Simulation summary

1. ZrTi<sub>2</sub>Pd<sub>3</sub>GeSi<sub>2</sub> (#8): r2SCAN meta-GGA E<sub>f</sub> -0.74 eV atom⁻¹
2. Ir<sub>3</sub>Rh<sub>3</sub>Pt (#148): MACE-MPA-0 (machine-learned potential) E<sub>f</sub> 0.00 eV atom⁻¹
3. LaHfSbO<sub>6</sub> (#149): TM (remark: doubtful: it includes the strain energy of another functional's geometry) E<sub>f</sub> -2.86 eV atom⁻¹
4. trigonal BaSi<sub>2</sub>: rMS-RPBEl (remark: doubtful: it includes the strain energy of another functional's geometry) E<sub>f</sub> -0.33 eV atom⁻¹ [experiment: BaSi2 (Pnma): formation enthalpy -36.6 kcal/mol (298 K)]
5. CaTaNbRu<sub>3</sub> (#139): SevenNet-l3i5 (machine-learned potential) E<sub>f</sub> -0.26 eV atom⁻¹
6. Sr<sub>3</sub>ZnIn (#63): rev-vdW-DF2 (remark: doubtful: it includes the strain energy of another functional's geometry) E<sub>f</sub> -0.29 eV atom⁻¹
7. Ba<sub>2</sub>Y<sub>2</sub>Bi<sub>2</sub>S (#139): rev-vdW-DF2 (remark: doubtful: it includes the strain energy of another functional's geometry) E<sub>f</sub> -1.25 eV atom⁻¹
8. NaAsS<sub>2</sub> (#15): MACE-MPA-0 (machine-learned potential) E<sub>f</sub> -0.60 eV atom⁻¹
9. Sc<sub>2</sub>NiAl<sub>4</sub>Ge<sub>2</sub> (#139): GGA-PBEsol E<sub>f</sub> -0.62 eV atom⁻¹
10. TiSnSSe<sub>3</sub> (#6): r2SCAN meta-GGA (remark: doubtful: it includes the strain energy of another functional's geometry) E<sub>f</sub> -0.84 eV atom⁻¹
11. Ba<sub>3</sub>RuN<sub>3</sub> (#176): DFT-LDA (remark: doubtful: it includes the strain energy of another functional's geometry) E<sub>f</sub> -0.95 eV atom⁻¹
12. CoNi<sub>3</sub>Si<sub>4</sub> (#26): PET-OMat-S (machine-learned potential) E<sub>f</sub> -0.50 eV atom⁻¹